Computed values

* reaction RhCp(CO)2* → Rh(CO)2* + (Cp)* on Rh(111) precovered with 5.7 CO per nm², periodic surface cell of 1.57 square nanometres: harmonic transition-state theory on optB88-vdW//rev-vdW-DF2 (remark: the same calculation in rev-vdW-DF2 missed its lab check on clean surfaces' barriers; DFT didn't follow the whole path; may be too fast, as any rise to the separated fragments isn't counted) log10(k$_f$/s⁻¹) at 200 °C 6.2, log10(k$_f$/s⁻¹) at 300 °C 7.4, log10(k$_f$/s⁻¹) at 400 °C 8.2, log10 γ (reaction probability per gas-phase collision with the surface, no blocking by the layer, 300 °C) 0.0
* w-AlN, Sc$_\text{Al}$–Be$_\text{Al}$, charge +1, spin 1, about C1 symmetry, nucleus: Al with 4 N at 1.87 to 1.89 Å, 1.89 Å from the atom with the most spin: HSE06 hybrid DFT ²⁷Al quadrupolar coupling constant 4.75 MHz, EFG asymmetry parameter η 0.26, integrated spin magnetization in the atom's Voronoi volume -0.002 electrons, net s-electron spin within the atom's projector augmented-wave sphere -0.003 electrons, p-projected spin magnetization within the atom's PAW sphere -0.005 electrons, d-projected spin magnetization within the atom's PAW sphere 0.004 electrons
* amorphous In$_2$O$_3$, In atom (bonded to 5 O; 2.90 Å from the defect) at interstitial H (charge +1; as a hydroxyl; nearest metals In at 2.4 Å, In at 2.6 Å, In at 2.7 Å, In at 2.9 Å and In at 3.0 Å): HSE06 on r2SCAN geometries (remark: such values missed their lab check, which had only other elements; a learned potential made the glass; the sign means little, as η is near 1) ¹¹⁵In quadrupolar coupling constant C_Q -221 MHz
* an extra Co atom in amorphous SiO2 with one OH group to six Si, Fermi level at mid-gap: PBEsol on r2SCAN geometries (remark: not checked against measurements; the glass is a bond-switching model) charge state with the lowest formation energy 1 e